Simulation summary

We ran HSE on Au2AlAsSe4 [I-4] and found that its calculated direct band gap is 1.429 eV and its directionally averaged hole effective mass (harmonic mean) is 0.476 m0.
We ran MACE-MPA-0 (machine-learned potential) on Ir3AgCu2Al2 [Pmmm] and found that its volume per atom is 14 A^3/atom.